{"formula": "Ir", "sg": "Fm-3m", "case": "[1-12]-oriented step edge on the (110) face, no reconstruction, monolayer-high, from the (5 3 -1) vicinal surface with 4.4 Å wide terraces", "xc": "LDA on rescaled PBEsol geometries", "remark": "rough, as it depends on the slab's thickness; such dipoles came out smaller than the few measured ones", "step dipole moment per period (positive if it lowers the work function) [D]": -0.039}
{"formula": "Pt", "sg": "Fm-3m", "case": "open step along [11-2] on the (111) surface, unreconstructed, one layer high, from the vicinal (465) surface with terraces 13.8 Å wide", "xc": "LDA on rescaled PBEsol geometries", "remark": "such dipoles came out smaller than the few measured ones", "step dipole moment per period (positive if it lowers the work function) [D]": 0.258}
{"formula": "TiN", "sg": "Fm-3m", "case": "open step edge running parallel to [11-2] on Ti-terminated (111) terraces, step one layer high on the unreconstructed (243) vicinal surface (terrace width 8.9 Å), edge termination ranked second in PBEsol energy at midway μ, least-coordinated atom Ti, 2-fold, same composition as bulk and terraces", "xc": "DFT-PBEsol", "remark": "such dipoles came out smaller than the few measured ones", "step dipole moment per period (positive if it lowers the work function) [D]": 1.019}
{"formula": "Co", "sg": "Fm-3m", "case": "close-packed B-type step (triangular microfacet) on the (111) surface, no reconstruction, monolayer-high, from the (331) vicinal surface with 5.0 Å wide terraces", "xc": "r²SCAN+rVV10 on rescaled PBEsol geometries", "remark": "such dipoles came out smaller than the few measured ones", "step dipole moment per period (positive if it lowers the work function) [D]": 0.195}